TlSr2BiO5 (space group Immm, #71)
functional: DFT-PBEsol
formation energy per atom: -1.81 eV/atom

V5C3P2 (space group R-3m, #166)
functional: hybrid DFT (HSE06)
formation energy per atom: -0.77 eV/atom

SnGe2 (space group P6_222, #180)
functional: hybrid DFT (HSE06)
remark: doubtful: it includes the strain energy of another functional's geometry
formation energy per atom: 0.41 eV/atom

CZGS (Cu2ZnGeS4) (space group Ama2, #40)
functional: PET-MAD-S 1.6 (machine-learned potential)
formation energy per atom: -0.59 eV/atom

Zn2Pb5S5Se2 (space group Cm)
functional: SevenNet-l3i5 (machine-learned potential)
formation energy per atom: -0.55 eV/atom

TaNi4 (space group R-3m, #166)
functional: DFT (LDA)
remark: doubtful: it includes the strain energy of another functional's geometry
formation energy per atom: 0.18 eV/atom

Na2TlInBr4 (space group Imma, #74)
functional: DFT-PBEsol
formation energy per atom: -1.22 eV/atom

ordered Sr0.5Ca0.5Ti2O4 (space group Amm2, #38)
functional: r²SCAN+D3(BJ)
formation energy per atom: -3.25 eV/atom